DFT results

optB88-vdW//rev-vdW-DF2 predicts that the reaction N2H4* → 2 NH2* on Ru(0001) precovered with 5.9 NH per nm² (1.02 nm² cell) (remark: not checked against measurements; the layer rearranges into a lower form than its reference) has a reaction energy E_rxn, non-interacting separate adsorbates of -1.76 eV.